Computed values

- AlB3N4 (R3m), at 1.5 GPa: DFT (PBE) effective mass of electrons 0.46 m_0
- Sc$_{2}$GaBi$_{3}$ (P$\bar{6}$m2, #187): DFT (PBEsol) (remark: doubtful: it includes the strain energy of another functional's geometry) E$_{f}$ -0.30 eV/atom
- Zr$_{2}$Al (I4/mcm, #140), (001) plane strained biaxially by -0.8%: EAM (force field) strain-induced change in total energy 0.773 meV per atom, mean in-plane stress (negative in compression) -0.728 GPa
- Ag$_{3}$PTe$_{4}$ (I$\bar{4}$2m, #121): DFT (r2SCAN) mass per unit volume 5.878 g/cm^3, average nearest-neighbor distance 2.612 Å, cell length a 6.354 Å, lattice parameter c 12.11 Å, mean Ag-site bond distance (CN = 4) 2.781 Å
- ReMo2WS8 (Pmm2): r2SCAN+D3(BJ) E$_{f}$ -0.88 eV/atom
- VNbS$_{4}$ (Cmmm, #65): rSCAN density of states within about 0.2 eV of the Fermi energy 0.630 states/eV per atom
- Ag$_{4}$GeSe$_{2}$S$_{2}$ (P$\bar{4}$2$_{1}$m, #113): SevenNet-0 (machine-learned potential) (remark: without LO-TO splitting) highest Γ-point phonon frequency 329 1/cm
- NiCu$_{2}$Ru (P4/mmm, #123): WC magnetization M 0.39 μB per atom
- VCl3 (R-3), +1.5% biaxial strain in the (0001) plane: DFT-LDA (remark: not the ground state) maximum local spin moment 1.725 Bohr magnetons
- PbRu$_{2}$TiO$_{6}$ (R3, #146): DFT (PBEsol) cell volume per atom 11.5 Å³/atom
- wurtzite mercury(II) telluride, +2.4% biaxial strain in (11$\bar{2}$0), no Poisson relaxation: Stillinger-Weber (force field) strain-induced change in total energy 11.09 meV per atom, mean in-plane stress (negative in compression) 2.104 GPa
- NbWO$_{4}$ (Cmmm, #65): DFT (PBE) cell volume per atom 11.6 Å³/atom
- ordered Zr$_{0.5}$Hf$_{0.5}$SeTe, sheet, using the ZrTiSe$_{2}$Te$_{2}$ cell parameters: WC computed band gap 0.00 eV
- M'-YTaO4 (P2/c), +0.5% biaxial strain in the (100) plane: TPSS effective mass of electrons 1.72 m_0
- VSnTiSe$_{6}$ (P3m1, #156): rev-vdW-DF2 magnetization M 0.12 μB per atom
- TiCl$_{2}$ (titanium(II) chloride) (Fm$\bar{3}$m, #225): revPBE maximum local spin moment 1.430 Bohr magnetons